According to r2SCAN+rVV10, lead bromide [Pnma] has a volume of 35.7 Å³ per atom. According to PET-OMat-S (machine-learned potential), the Mg-Nb compound MgNb3 [Pm-3n] (-1% isotropic strain within the (001) plane) has a volume of 18.6 Å³ per atom. According to RPBE, ordered Hf0.25Zr0.75C [C2/m] has a volume of 13.1 Å³ per atom. At the DFT-PBEsol level, Pb3SSe2 [I4/mmm] shows a volume of 27.5 Å³ per atom.